{"compound": "TaRh2Al", "space_group": "I4/mmm", "method": "DFT-HSE06", "remark": "doubtful: it includes the strain energy of another functional's geometry", "energy of formation [eV per atom]": -1.00}